compound  symmetry  functional  near-Fermi-level density of states (DOS, window half-width ≈ 0.2 eV) [states/eV per atom]
lanthanum cobalt boride LaCo2B2  I4/mmm, No. 139  DFT-r2SCAN  0.413